Within r²SCAN+rVV10, the reaction In(CH3)3(g) + H* → In(CH3)2* + CH4(g) (exchange with a surface group; the molecule's C atom bonds to the surface group's H atom, and the rest of the molecule stays on the surface) at a surface In atom on H/InN(0001) (H adatoms at 0.75 per surface atom, 1.30 nm² cell) (remark: a carrier lies partly on the slab's underside; other bonds change too) is found to have a ZPE correction to E$_a$ (initial state of the path as reference) of -0.08 eV and a difference in zero-point energy between the transition state and the separated reactants of 0.00 eV.
P on Se's site in 2H-WSe2 (space group P63/mmc) (net spin 1 μB at charge 0 and 0 μB at charge -1) was studied in DFT-r2SCAN (remark: depends on the cell's size; from an extrapolated curve; such barriers missed their lab check, and real ones can be far lower), where its classical activation energy for hole capture at charge -1, from the CC diagram equals 0.06 eV.
Within r²SCAN ΔSCF on r²SCAN+rVV10 geometries, an O atom (in CO; bonded to C) of reacted Mo(CO)6 (split into C5MoO5 (on Ge and Si) and CO (on Si)) on bare Si0.5Ge0.5(100), with buckled dimers (p(2×2)) (coverage 0.82 per nm²) (remark: not checked against measurements; one random arrangement of the alloy; other products may be lower; less sure, as electrons probably drifted into a level that the hole pulls down) is found to have a ΔE$_B$(O 1s) vs. O bonded to C in gas-phase molybdenum hexacarbonyl of -1.47 eV and a final-state (screening) part of the O 1s shift (relative to O bonded to C in gaseous hexacarbonylmolybdenum) of -2.51 eV.
Within DFT-HSE06, the V$_{Ge}$–Bi$_{Ge}$ center in diamond-cubic germanium (energetically preferred configuration in each charge state) (remark: the spin is unsure) is found to have an Ω$_{rel}$ for q = -1 with E$_F$ at the valence-band maximum of -4.8 Å³, a defect relaxation volume in charge state -1 at E$_F$ = E$_{CBM}$ of -12.9 Å³, a strain derivative of the defect formation energy, dE_f/dε, for biaxial tension in the (001) plane, q = -1, E$_F$ at the VBM of 28 meV/%, a strain derivative of the defect formation energy for uniaxial stress along [110] (tensile strain positive), charge state -1, E$_F$ at the VBM, minimum over defect orientations of 4 meV/% and a formation energy change per unit tensile strain under [110] uniaxial stress, highest value over orientations, q = -1, E$_F$ at the valence band maximum of 23 meV/%.
An As$_{i}$ center in monoclinic gallium oxide (+5 charge state, 1 × 10²⁰ defects per cm³, excluding scattering by free carriers, isotropic average) was studied in r²SCAN + T-matrix and Boltzmann transport (remark: this method missed its lab check on dopants that give free carriers; the defect's scattering is probably a little low; probably a little high, from the phonon mesh), where its lattice thermal conductivity suppression (1 − κ$_L$/κ$_L$,0) at 300 K equals 38 % and its extra thermal resistivity at T = 300 K equals 33 m K/kW.
Within DFT-r2SCAN, tetragonal (P42/nmc) ZrO2 with Se on 6.25% of the anion sites (stress-free, Zr32O60Se4 cell) (remark: the same calculation in r2SCAN+rVV10 missed its lab check; the tetragonal cell is distorted, and is tetragonal only on average) is found to have an energy relative to the polar orthorhombic Pca2_1 phase of 43.1 meV per formula unit.
Within DFT-r2SCAN, diffusion of the pair of substitutional Si and a vacancy on Al sites along the coincidence interface of Al3Sc(111) with Ta-terminated WC-type TaN(0001) (matched at 1:4 surface cells, rotated by 0°, TaN strained by -1.6% and -1.6%) (remark: this method missed its lab check; an idealized interface) is found to have a ΔE$_{seg}$ (reference: same defect in bulk Al$_3$Sc, negative = segregation favored) of -0.06 eV.
the gas-phase dissociative ionization e⁻ + Ru(OMe)3 → Ru(OMe)2⁺ + OCH3 + 2 e⁻ was studied in CCSD(T)//ωB97X-D3(BJ) (remark: not checked against measurements; a ground state's spin is unsure), where its thermochemical threshold at 0 K equals 10.44 eV.
Within rev-vdW-DF2, the band of the bend of GeH bonded to Ge and two Si (2 modes per cell) at the reacting site after the step SiH3CH3(g) → SiH2CH3* + H* (at the two atoms of one dimer (bare Ge and bare Ge)) on otherwise H-covered Si(001)-2×1 (2.4 nm² cell) (remark: not checked against measurements; the product may have lower forms) is found to have an out-of-plane IR intensity per cell of 0.5 km/mol.
A surface Ti atom (bonded to H and 9 Ti, and to 2 O of the adsorbate; 0.1 Å above the adsorbate-free surface's top heavy atom) beside reacted hexafluoroacetylacetone (enol) (split into C5HF4O2 (on Ti), 2 × F (on Ti) and H (on Ti)) on bare Ti(0001) (coverage 0.84 per nm²) was studied in r²SCAN ΔSCF on r²SCAN+rVV10 geometries (remark: its lab check passed, but had no case like this; other products may be lower), where its Ti 2p3/2 binding energy (referenced to the Fermi level, calibrated to one measured line) equals 454.06 eV, its XPS chemical shift of Ti 2p3/2 from the substrate component equals 0.33 eV, its Ti 2p3/2 BE shift from the substrate line (initial-state part only) equals 0.48 eV and its Ti 2p3/2 final-state shift vs. the substrate line equals -0.15 eV.
Within RPBE on r²SCAN geometries, the recoil ejection of HfF3 from the surface of fluorinated m-HfO$_2$(001) (7.6 bridging F nm⁻²), further modified with 0.9 nm⁻² of O each replaced by 2 F (whole-group outward normal kick of HfF$_3$ (shared ligands counted), surface bonds 4 Hf-O + 3 F-Hf, Hf depth 2.30 Å below the highest atom, 1.06 nm² cell at 0 K) (remark: not checked against measurements) is found to have an unrelaxed removal energy of neutral HfF$_3$ (all atoms fixed) of 12.69 eV.
Within G0W0@ωB97X-D3(BJ)//ωB97X-D3(BJ), gaseous GeMe3(OAc) (name: (acetato)trimethylgermane) is found to have an ionisation energy of occupied level 13, counted from the highest, degenerate levels grouped of 15.8 eV, an ionisation energy of occupied level 14, counted from the highest, degenerate levels grouped of 16.0 eV, an ionisation energy of occupied level 15, counted from the highest, degenerate levels grouped of 16.5 eV and an ionisation energy of occupied level 16, counted from the highest, degenerate levels grouped of 19.0 eV.
Within transition-state theory with Eckart tunneling on PW6B95-D3(BJ)//ωB97X-D3(BJ), the gas-phase ligand-exchange reaction SiHCl(CH$_2$CH$_3$)$_2$ + Zn(C$_2$H$_5$)$_2$ → SiH(CH$_2$CH$_3$)$_3$ + Zn(C$_2$H$_5$)Cl (remark: not checked against measurements) is found to have a log₁₀ of the second-order rate constant (cm³ molecule⁻¹ s⁻¹) in the infinite-pressure limit at 100 °C of -29.9, a log₁₀ of the second-order rate constant (cm³ molecule⁻¹ s⁻¹) in the infinite-pressure limit at 200 °C of -27.1, a log₁₀ of the second-order rate constant (cm³ molecule⁻¹ s⁻¹) in the infinite-pressure limit at 300 °C of -25.2 and a log₁₀ of the second-order rate constant (cm³ molecule⁻¹ s⁻¹) in the infinite-pressure limit at 400 °C of -23.9.
a shorted parallel-plate capacitor made of (0001)-oriented WZ Al$_{0.86}$Sc$_{0.14}$N and (111)-oriented, nitrogen-terminated NbN electrodes (8 cation layers thick, ordered alloy with zigzag minority-cation chains, rock-salt NbN strained to match the film, single domain) was studied in PBEsol with a finer k-mesh on r²SCAN+rVV10 geometries (remark: the same calculation in HSE06 missed its lab check; an electrode reconstructed; an interface reacted), where its conduction-band offset from the electrode Fermi level (P away from the interface) equals 2.71 eV, its φ$_{Bn}$ at the interface where P points from the film into the electrode equals 2.16 eV, its hole Schottky barrier height with polarization pointing away from the interface equals 0.42 eV and its hole Schottky barrier height with polarization pointing toward the interface equals 0.96 eV.
Within transition-state theory on RPBE with r²SCAN+rVV10's prefactor, a single Sb adatom on Mo(211) (remark: the same calculation in r2SCAN+rVV10 missed its lab check on barriers) is found to have a k$_{hop}$ per path along the easiest direction (T = 25 °C) of 60000 s⁻¹, a k$_{hop}$ per path along the easiest direction (T = 100 °C) of 1.9e+06 s⁻¹, a k$_{hop}$ per path along the easiest direction (T = 250 °C) of 9.7e+07 s⁻¹ and a k$_{hop}$ per path along the easiest direction (T = 400 °C) of 8.6e+08 s⁻¹.
Within rev-vdW-DF2, an ordered monolayer of C6H6O (R-OH → RO* + H*, R = phenyl, H* on a surface anion) on clean MgO(100) (molecules packed at 3.25 per nm², 2 to a cell) (remark: this kind of calculation missed its lab check; such changes were mostly too negative; protons moved, so the layer isn't quite the equation's product) is found to have a work function shift relative to the uncoated surface, from the vacuum potential step in the absence of band bending of 0.59 eV.
Within transition-state theory on PBEsol with r²SCAN+rVV10's prefactor, an isolated Ru adatom at the A-type step (square microfacet) of Os(0001) (remark: the same calculation in r2SCAN+rVV10 missed its lab check on barriers) is found to have a hop frequency per pathway along the bottom of the step at 25 °C of 2.8e-13 s⁻¹, a hop frequency per pathway along the bottom of the step at 100 °C of 3.5e-08 s⁻¹, a hop frequency per pathway along the bottom of the step at 250 °C of 0.024 s⁻¹ and a hop frequency per pathway along the bottom of the step at 400 °C of 40 s⁻¹.
Within r²SCAN+rVV10, Sr:Hf$_{0.5}$Zr$_{0.5}$O$_2$ in the antipolar Pbca phase, 3.12 cation% Sr, with compensating V_O on 1.56% of O sites (lattice-matched to the polar phase's (001) plane under +1% biaxial strain, own minimum-energy orientation, cation disorder from a single Zr$_{16}$Hf$_{15}$SrO$_{63}$ SQS) (remark: not checked against measurements) is found to have a shortest axis of the pseudocubic unit cell of 4.992 Å, a second-longest pseudocubic lattice parameter of 5.097 Å and a pseudocubic long-axis length of 5.314 Å.
Y(C$_2$H$_7$O$_7$P$_2$)(H$_2$O)$_6$²⁺ (aq) (square antiprismatic, singlet, ligand bound by 2 phosphoryl O, protonated at alcohol O and phosphoryl O ×3; ligand, in any protonation state: 1-hydroxyethane-1,1-diphosphonate) was studied in ωB97M-V/SMD//B3LYP-D4 with 12 explicit outer waters, where its Σq_IAO(outer H2O) equals 0.67 e.
Within rev-vdW-DF2, a bilayer of GaSe-type Ga2SeTe (Se-Ga-Ga-Te from the bottom) on ZrSe2 midway between AbC AbbA and AbC BccB stacking (registry given bottom first, anions in caps, strained to a shared lattice constant a) (remark: not checked against measurements; rough, as the gap is nearly or fully closed; sensitive to the choice of valence shells) is found to have an energy relative to AbC AbbA stacking of 28.68 meV per unit cell and a van der Waals gap (distance between facing atomic planes) of 3.220 Å.
Within RPBE on rescaled r²SCAN geometries, S trapped at a vacancy of Ti in titanium carbide (space group #225) (S in a Ti vacancy surrounded by 5 Ti and 6 C, C host atoms displaced from ideal sites, vacancy creation included, S supplied by H$_2$S decomposition to H$_2$, removed Ti to pure Ti) (remark: not checked against measurements) is found to have a solution energy E$_{sol}$ excluding zero-point energy of 5.51 eV and an impurity solution energy after r2SCAN zero-point correction of 5.46 eV.
Within LDA on r²SCAN+rVV10 geometries, a free-standing (010) film of 6 cation layers cut from polar orthorhombic (Pca21) ZrO2 (polar axis c, 2×1 cell, bare, doped with 1 Ge for Zr per 54 Å² cell, dopants in the second cation layer) (remark: not checked against measurements) is found to have a ΔE$_{sol}$(Ge) (rutile GeO$_2$ in, monoclinic ZrO$_2$ out) of 0.021 eV per Ge and a change in the vacuum level difference across the slab relative to the undoped slab (surface closer to the dopants minus surface farther away) of -0.26 eV.
Al(CH3CH(CH2)CH3)2(EtCp) adsorbed on Al-terminated Ni2Al3(10-11) was studied in optB88-vdW//rev-vdW-DF2 (remark: the same calculation in rev-vdW-DF2 missed its lab check on binding energies; an adsorbate's ring lies on the surface, and has nearly left its metal), where its G$_{ads}$ (harmonic), 10 Pa, 200 °C equals -0.77 eV, its G$_{ads}$ (harmonic), 10 Pa, 300 °C equals -0.45 eV and its G$_{ads}$ (harmonic), 10 Pa, 400 °C equals -0.12 eV.
Within optB88-vdW//rev-vdW-DF2, the reaction Ti(N(CH3)2)2(NH3)(Cp)* → Ti(HN(CH3)2)(N(CH3)2)(NH2)(Cp)* on N/Ti-terminated TiN(100) (remark: this method puts whole depositions too far uphill) is found to have a Δ$_r$E for separately adsorbed species of -0.13 eV.